Calculated properties

r2SCAN predicts that tetragonal N6 W2 Y3 (space group I4/mmm) has an imaginary dielectric function ε$_{2}$ (interband only) at 0.5 eV of 28, an imaginary dielectric function ε$_{2}$ (interband only) at 0.75 eV of 23, an imaginary dielectric function ε$_{2}$ (interband only) at 1 eV of 15, an imaginary dielectric function ε$_{2}$ (interband only) at 1.25 eV of 8.7, an imaginary dielectric function ε$_{2}$ (interband only) at 1.5 eV of 6.6 and an imaginary dielectric function ε$_{2}$ (interband only) at 2 eV of 3.2. r2SCAN predicts that hexagonal In1 La1 Pd1 Pt1 (space group P-6m2) has an imaginary dielectric function ε$_{2}$ (interband only) at 3 eV of 11 and an imaginary dielectric function ε$_{2}$ (interband only) at 5 eV of 8.0. r2SCAN gives trigonal C2 Nb3 Sc1 Sn2 (space group P3m1) an imaginary dielectric function ε$_{2}$ (interband only) at 0.5 eV of 79, an imaginary dielectric function ε$_{2}$ (interband only) at 0.75 eV of 40, an imaginary dielectric function ε$_{2}$ (interband only) at 1 eV of 30, an imaginary dielectric function ε$_{2}$ (interband only) at 1.25 eV of 28, an imaginary dielectric function ε$_{2}$ (interband only) at 1.5 eV of 20 and an imaginary dielectric function ε$_{2}$ (interband only) at 2 eV of 19. r²SCAN+rVV10 gives orthorhombic Hg1 Rb1 Te1 (space group Imm2) an imaginary dielectric function ε$_{2}$ (interband only) at 3 eV of 5.9 and an imaginary dielectric function ε$_{2}$ (interband only) at 5 eV of 7.5. r2SCAN predicts that hexagonal Au6 Pd1 Sn1 (space group P-6m2) has an imaginary dielectric function ε$_{2}$ (interband only) at 3 eV of 9.3 and an imaginary dielectric function ε$_{2}$ (interband only) at 5 eV of 6.0. r2SCAN predicts that NiPd (space group Cmcm) has an imaginary dielectric function ε$_{2}$ (interband only) at 0.5 eV of 91, an imaginary dielectric function ε$_{2}$ (interband only) at 0.75 eV of 57, an imaginary dielectric function ε$_{2}$ (interband only) at 1 eV of 45, an imaginary dielectric function ε$_{2}$ (interband only) at 1.25 eV of 42, an imaginary dielectric function ε$_{2}$ (interband only) at 1.5 eV of 34 and an imaginary dielectric function ε$_{2}$ (interband only) at 2 eV of 22. r2SCAN predicts that rhombohedral Ag1 Ba1 In1 Pt1 (space group R3m) has an imaginary dielectric function ε$_{2}$ (interband only) at 3 eV of 5.6 and an imaginary dielectric function ε$_{2}$ (interband only) at 5 eV of 4.0. r2SCAN predicts that monoclinic ordered Ta$_{0.5}$Nb$_{0.5}$O$_{2}$ (space group P2/c) has an imaginary dielectric function ε$_{2}$ (interband only) at 0.5 eV of 6.6, an imaginary dielectric function ε$_{2}$ (interband only) at 0.75 eV of 9.4, an imaginary dielectric function ε$_{2}$ (interband only) at 1 eV of 9.3, an imaginary dielectric function ε$_{2}$ (interband only) at 1.25 eV of 12, an imaginary dielectric function ε$_{2}$ (interband only) at 1.5 eV of 13 and an imaginary dielectric function ε$_{2}$ (interband only) at 2 eV of 7.4.